Simulation summary

1. gas-phase dissociation Se(NH2)(NHtBu) → Se(NH2) + NHtBu: PBE0-D3(BJ)//ωB97X-D3(BJ) (remark: not checked against measurements) bond dissociation energy at 0 K 2.11 eV
2. gas-phase dissociation LaCl2(OEt) → LaCl2 + OEt: ωB97M-V//ωB97X-D3(BJ) (remark: not checked against measurements; a structure keeps a stray imaginary mode) bond dissociation energy at 0 K 5.02 eV